rev-vdW-DF2 predicts that Ag2TeCl6 (R-3) (R3-type order, 67% pairs of dissimilar atoms) has an energy relative to the R-3 order with 67% unlike pairs of 0.001 meV/atom.